Calculated properties

With LDA, we obtain for Zr2Sn in I4/mcm, #140 (remark: doubtful: it includes the strain energy of another functional's geometry) a formation energy of -0.49 eV per atom.

Calculations on Ti2S3Te in P3m1, #156 (at a pressure of 2 GPa) with rVV10 yield an atomic volume of 20.6 Å^3/atom.

Calculations on Ca2ReO4 in I4/mmm (on the lattice of Ca2MnO4) with r²SCAN+rVV10 yield a theoretical band gap of 0.00 eV.

Calculations on Sr3SnTe4 in Pmm2, #25 with r2SCAN yield a theoretical smallest direct gap of 1.117 eV.

Calculations on V6NiGa in Pm-3, #200 with SevenNet-0 (machine-learned potential) yield a bulk modulus B_0 of 164 GPa.

Calculations on Cr2MoAg12 in I4/m, #87 with PET-OMat-S (machine-learned potential) yield an elastic stiffness constant C44 of 54.16 GPa, a ν (Hill average) of 0.327, a longitudinal wave velocity of the polycrystalline aggregate of 3.699 km s⁻¹, a transverse elastic wave velocity in the polycrystal of 1.875 km s⁻¹ and a θ_D^el of 241.2 K.

With rVV10, we obtain for C6Cl4S4 in P21/c (+1.2% uniaxial strain along [001]) an atomic volume of 19.6 Å^3/atom.

Calculations on Pb7Se6Te in C2/m, #12 with mTASK (remark: doubtful) yield an orientationally averaged effective hole mass (harmonic average) of 0.163 m_0.

With r2SCAN, we obtain for A15-type V3Ge (sheared by +1.12% between the [001] and [110] axes) a mean density of states in a window of roughly ±0.2 eV centred on E_F of 1.409 states/eV per atom, an E_strained − E_unstrained of 0.187 meV per atom and a shear stress component of 0.489 GPa.

Calculations on BiSb3P4S4 in P1 with HSE06+D3(BJ) yield a theoretical band gap of 1.36 eV.

Calculations on Nb2Mo5 in C2/m, #12 with PET-OMAD-S (machine-learned potential) yield an atomic volume of 15.9 Å^3/atom.

With MACE-MPA-0 (machine-learned potential), we obtain for Co4Fe3Ni in P-4m2, #115 (at a pressure of 6 GPa) an atomic volume of 11.0 Å^3/atom.